Calculated properties

According to r2SCAN meta-GGA, VRuNiSi3 (vanadium ruthenium nickel silicide) (No. 160) has a density of states N(E) averaged over approximately EF ± 0.2 eV of 0.519 states/eV per atom.
At the r2SCAN+D3(BJ) level, CFN (No. 44) (at 1 gigapascals) (remark: doubtful) shows a cell parameter a of 3.668 Å and a b of 4.498 Å.